Computed values

Sr2Ni4Mg5Zn (space group Cmmm) by DFT (r2SCAN) -> mean distance from Mg to its 8 nearest neighbours 2.796 Å